Y3In3Se2S4 in P1 by LDA (remark: doubtful: it includes the strain energy of another functional's geometry) → alloy formation enthalpy from the R3m parent compounds YInSe2 and YInS2 2.044 meV per atom